AuPdV (C2/c, #15) | PBEsol | volume: 15 Å³/atom
TaTi2Si6 (C222, #21) | PET-OMat-S (machine-learned potential) | volume: 14 Å³/atom
ZnIrLa (Imma, #74) | HSE12s | volume: 19 Å³/atom
Al2Hf6N (Fm-3m, #225) | r2SCAN | volume: 19 Å³/atom